Calculated properties

MgZrIrCo (F-43m)
functional: HSE12
density of states within about 0.2 eV of the Fermi level: 0.054 states/eV per atom
shear modulus (Hill average): 109.2 GPa
Young's modulus (Hill average): 271.2 GPa
elastic constant C11: 296.5 GPa
elastic constant C12: 113.8 GPa
elastic constant C44: 123.1 GPa

Sc2InO (R-3m)
functional: DFT-r2SCAN
density of states within about 0.2 eV of the Fermi level: 0.295 states/eV per atom
mean Fermi velocity: 5.432 10⁵ m/s
Drude plasma energy (mean over directions): 3.966 eV
Drude plasma energy (in the basal plane): 4.636 eV
Drude plasma energy (along c): 2.048 eV
resistivity times mean free path, ρλ (mean over directions): 19.61 10⁻¹⁶ Ω m²

tetragonal Ni3V (I4/mmm, no. 139), in the TaNi3 lattice
functional: DFT-r2SCAN
remark: doubtful: the average over energy may be far from the value at the Fermi level itself, and can even change the other way
density of states within about 0.2 eV of the Fermi level: 0.712 states/eV per atom

tetragonal ZnSr2Ba (P4/mmm, no. 123)
functional: DFT-HSE06
density of states within about 0.2 eV of the Fermi level: 0.850 states/eV per atom
mean Fermi velocity: 3.591 10⁵ m/s
shear modulus (Hill average): 9.09 GPa
Young's modulus (Hill average): 22.29 GPa
elastic constant C11: 30.89 GPa
elastic constant C12: 0.89 GPa